1T-HfSe2 [P-3m1], sheet, 4 layers | r2SCAN+D3(BJ) | electron affinity: 5.01 eV
pyrite-type SiN<sub>2</sub> (001) surface, 4.4 Å thick | WC | electron affinity: 2.80 eV
cadmium zinc sulfide CdZn<sub>2</sub>S<sub>3</sub> [Imm2, #44], (100) surface plane, 9.7 Å thick | vdW-DF-cx | electron affinity: 4.08 eV
magnesium cadmium sulfide Mg<sub>2</sub>Cd<sub>3</sub>S<sub>5</sub> [Imm2, #44], (100) surface plane, 8.1 Å thick | mTASK | electron affinity: 2.29 eV
magnesium cadmium zinc selenide Mg<sub>2</sub>CdZn<sub>2</sub>Se<sub>5</sub> [Imm2, #44], (100) surface plane, 4.1 Å thick | DFT (r2SCAN) | electron affinity: 3.22 eV
CdHg2S2Se [Cmc21], (010) surface, 7.3 Å film | DFT (r2SCAN) | electron affinity: 4.59 eV
orthorhombic BaCaO₂(010) surface [No. 62], 7.3 Å film | hybrid DFT (HSE06) | electron affinity: 1.04 eV
cadmium zinc selenide CdZn<sub>2</sub>Se<sub>3</sub> [P31m, #157], (10-10) surface plane, 12.2 Å thick | HSE12s+SOC | electron affinity: 3.74 eV
La2Cu2GeSn [P-6m2], (11-20) surface, 4.4 Å film | hybrid DFT (HSE06) (remark: doubtful) | electron affinity: 3.28 eV
calcium bismuth fluoride CaBi<sub>2</sub>F<sub>8</sub>, (100) film, ~8 Å thick, indexed on the ordered crystal's axes, outermost F replaced by H | DFT (r2SCAN) | electron affinity: 2.61 eV
As2O3, neutral O vacancy (site 2 of 3) in a sheet, 20-atom cell | hybrid DFT (HSE06) | electron affinity: 2.09 eV
Ga2Al3As3Sb2 [Imm2], (100) surface, 4.1 Å film | hybrid DFT (HSE06) | electron affinity: 3.67 eV
Hg3S2Se [Cmc21], (010) surface, 10.9 Å film | DFT (r2SCAN) | electron affinity: 4.93 eV
alpha-yttrium fluorosulfide (100) surface [P4/nmm, #129], 20.5 Å thick | hybrid DFT (HSE06) | electron affinity: 3.72 eV
Ba2SrS3 [Immm], (001) surface, 13.2 Å film | hybrid DFT (HSE06) | electron affinity: 1.30 eV
strontium tin oxide Sr<sub>2</sub>Sn<sub>3</sub>O<sub>8</sub> [C2/m, #12], (110) surface plane, 5.6 Å thick | hybrid DFT (HSE06) | electron affinity: 2.77 eV